| compound | space group | system | functional | remark | result |
|---|---|---|---|---|---|
| W | Im-3m | neutral W vacancy | RPBE on r²SCAN geometries | not checked against measurements | formation energy 3.24 eV |
| wurtzite-type AlN with calcium substituted on 4.17% and germanium on 4.17% of the cation sites | - | stress-free, one quasi-random Al44Ca2Ge2N48 cell | PBEsol | the same calculation in r2SCAN+rVV10 missed its lab check | optical permittivity perpendicular to c 4.68; optical permittivity along c 4.89 |
| gaseous AsO2⁻ | - | singlet, anion of: arsenic dioxide | ωB97X-D3(BJ) | - | harmonic wavenumber (mode 1 of 3 in ascending order) 358 cm-1; harmonic wavenumber (mode 2 of 3 in ascending order) 933 cm-1; harmonic wavenumber (mode 3 of 3 in ascending order) 940 cm-1 |
| Ga1 Sb1 | - | Sn(Ga), charge +1, no free-carrier scattering | r²SCAN + T-matrix and Boltzmann transport | this method missed its lab check on dopants that give free carriers; the defect's scattering is probably a little low | lattice thermal conductivity at 300 K (1e17 defects/cm³) 36.2 W/(m K); lattice thermal conductivity at 300 K (1e18 defects/cm³) 36.1 W/(m K); lattice thermal conductivity at 300 K (1e19 defects/cm³) 35.2 W/(m K); lattice thermal conductivity at 300 K (1e20 defects/cm³) 29.0 W/(m K); lattice thermal conductivity at 300 K (1e21 defects/cm³) 15.3 W/(m K) |
| the gas-phase dissociative ionization e⁻ + AlMeCl → AlMe + Cl⁺ + 2 e⁻ | - | - | CCSD(T)//ωB97X-D3(BJ) | not checked against measurements | thermochemical threshold energy at 0 K 16.45 eV |
| wurtzite Al0.75Sc0.25N with 8.33% La on the cation sublattice | - | (0001) film at +3% biaxial strain, one quasi-random Al32Sc12La4N48 cell | PBEsol | not checked against measurements | static permittivity perpendicular to c (at fixed strain) 11.92; static permittivity along c (at fixed strain) 18.91 |
| gas-phase reaction Ga(iPr-fmd) → Ga + iPr-fmd | - | iPr-fmd: N,N'-diisopropylformamidinato | PBE0-D3(BJ) | - | Ga-N distance to the leaving ligand in the reactant 2.153 Å; total Wiberg-Mayer bond order to the leaving ligand 1.04; Bader charge on the leaving ligand in the reactant -0.65 e; electronic dissociation energy to unrelaxed fragments 370 kJ/mol |
| the aqueous equilibrium [Zn(C2H6O7P2)(H2O)4] ⇌ [Zn(C2H5O7P2)(H2O)4]⁻ + H⁺ | - | ligand, in any protonation state: 1-hydroxyethane-1,1-diphosphonate | r²SCAN-D4/SMD//B3LYP-D4 with 12 explicit outer waters | the same calculation in ωB97M-V/SMD missed its lab check; the method's mean absolute error on like measurements is 2.6 log units | pKa at 25 °C -1.8 |
| Sc-O bond breaking by HF(aq) in Sc2O3 modeled as a ScF2(H2O)-OSc(OH)2(H2O) cluster | - | 3 further explicit waters, etchant at 1 mol/L, a path on which the metal first binds the new group | r²SCAN-D4/SMD//B3LYP-D4 | this method missed its lab check; rough, as its top isn't a saddle; the metal has fewer neighbors than in many solids, so may react far more easily than its film; the metal may hold too few waters; ωB97M-V's barriers on metals are below measured ones; forms with a further bridge, which can be much lower, were left out | Gibbs energy barrier at 25 °C (largest rise from the reactants or any minimum reached first) 43.7 kJ/mol; log10 of the Eyring rate per bond in s⁻¹ (25 °C, 1 mol/L of etchant) 5.1 |
| clean 2×1-reconstructed Si(001) surface | - | band of the antisymmetric Si-H stretch of SiH3 bonded to Si (one mode per cell) at the reacting site after the step Si2H6(g) → Si2H5* + H* (at the two atoms of one dimer (bare Si and bare C)), 2.4 nm² cell | PBEsol | the product may have lower forms | mean length of the stretching bonds 1.502 Å |
| HfO2 | Pca21 | Si on Hf's site, in its lowest form at each charge | HSE06 | not checked against measurements | lowest principal value of the elastic dipole (positive if it expands the crystal) (charge 0) -13.1 eV; middle principal value of the elastic dipole (positive if it expands the crystal) (charge 0) -6.7 eV; highest principal value of the elastic dipole (positive if it expands the crystal) (charge 0) 7.5 eV |
| gaseous Al(SiH3)Cl | - | name: chloro(silyl)aluminium | ωB97X-D3(BJ) | - | zero-point energy 0.701 eV; lowest harmonic wavenumber 42 cm-1; highest harmonic wavenumber 2242 cm-1 |
| gallium zinc oxide (amorphous, 1 Ga per 2 Zn) | - | Ga atom (with a share of the trapped electrons; neighbours O at 1.82, 1.96 and 1.97 Å; nearest metal Ga at 2.42 Å; 1.64 Å from the defect) at an O vacancy (charge 0; the missing O was bonded to 2 Ga and 2 Zn; nearest metals Ga at 1.6 Å, Ga at 1.7 Å, Zn at 2.6 Å, Zn at 2.8 Å and Zn at 3.3 Å) | r²SCAN ΔSCF | not checked against measurements; a learned potential made the glass; includes a lasting rearrangement of the glass | core-level Ga 2p binding-energy shift (relative to its element's mean in the defect-free film) -0.17 eV |
| Ru(acac)3 adsorbed on Ru(0001), with a full layer of H in fcc hollows | - | coverage 0.63 per nm², intact | r²SCAN+rVV10 | - | net Bader charge on the adsorbate 0.18 e; work function change on adsorption -1.06 eV; magnitude of the adsorbate's Hirshfeld spin moment 1.21 μB |
| Mo(NH)Cl3* dissociation to Mo(NH)Cl2* and Cl* on the Mo/N termination of β-Mo2N(001) | - | - | optB88-vdW//rev-vdW-DF2 | this method puts whole depositions too far uphill; the program warned about an electronic state | reaction energy (each species adsorbed separately) 0.19 eV |
| In4 Pd2 Y5 | Pbam | r2SCAN structure, axes c < a < b | LAK | - | product ρλ of resistivity and mean free path (constant mean free path, along a) 27.3 ×10⁻¹⁶ Ω m²; product ρλ of resistivity and mean free path (constant mean free path, along b) 45.7 ×10⁻¹⁶ Ω m²; product ρλ of resistivity and mean free path (constant mean free path, along c) 15.4 ×10⁻¹⁶ Ω m²; product ρλ of resistivity and mean free path (constant mean free path, from the conductivity's mean over directions) 24.3 ×10⁻¹⁶ Ω m² |